Calculations on Mn1 Na6 O5 (#107) with PBE+U yield a formation enthalpy of -1.63 eV/atom.

Calculations on ZrSi2-type titanium digermanide with PET-MAD-S 1.6 (machine-learned potential) yield a ΔE relative to Fddd of -3.16 meV/atom.

Calculations on Ga2 Nb1 Sc1 (#47) with DFT (LDA) yield an electronic density of states near the Fermi level (within about 0.2 eV) of 0.596 states/eV per atom and an avg. Fermi velocity vF of 4.299 10⁵ m/s.

With DFT (PBEsol), we obtain for Mo2Pt3 (P-3m1) an electronic density of states near the Fermi level (within about 0.2 eV) of 1.264 states/eV per atom.